Simulation summary

formula, system, theory, remark, result
interstitial H in amorphous In-Ga-Zn oxide (In:Ga:Zn = 2:1:2), "161-atom sample no. 4, Fermi level at the conduction band minimum, against ½H2", HSE06, a learned potential made the glass; not checked against measurements, "formation energy at the most stable site (charge -1, counting only the hydride at -1) 0.86 eV"
beta-Si3N4, "silicon antisite on the nitrogen site paired with an oxygen interstitial defect, in its lowest form at each charge", HSE06, not checked against measurements, "change in formation energy at a hydrostatic volume change of -1.5% (charge -1, Fermi level at the valence band top) 386 meV; change in formation energy at a hydrostatic volume change of +1.5% (charge -1, Fermi level at the valence band top) -386 meV; change in formation energy at -2% biaxial strain in the (001) plane (charge -1, Fermi level at the valence band top) 576 meV; change in formation energy at +2% biaxial strain in the (001) plane (charge -1, Fermi level at the valence band top) -596 meV; change in formation energy at -1% strain under uniaxial stress along [100] in the most favourable orientation (charge -1, Fermi level at the valence band top) 66 meV; change in formation energy at +1% strain under uniaxial stress along [100] in the most favourable orientation (charge -1, Fermi level at the valence band top) -105 meV"
*Mo(CO)3 → *Mo(CO)2 + *CO on the Si-terminated (110) facet of Mo3Si, -, optB88-vdW//rev-vdW-DF2, this method puts whole depositions too far uphill, reaction energy (each species adsorbed separately) 0.25 eV
short-circuited NiAl/PbTiO3/NiAl (001) heterostructure with Ni-terminated NiAl and with PbTiO3 in the tetragonal P4mm phase, "17 cation planes thick, ending in PbO, CsCl-type NiAl strained to fit the film, abrupt single-domain model, planes counted from the interface that the polarization points away from", r2SCAN+rVV10, not checked against measurements, out-of-plane polar cation-anion offset in cation plane 7 0.42 Å; out-of-plane polar cation-anion offset in cation plane 8 0.31 Å; out-of-plane polar cation-anion offset in cation plane 9 0.42 Å; out-of-plane polar cation-anion offset in cation plane 10 0.31 Å; out-of-plane polar cation-anion offset in cation plane 11 0.41 Å; out-of-plane polar cation-anion offset in cation plane 12 0.31 Å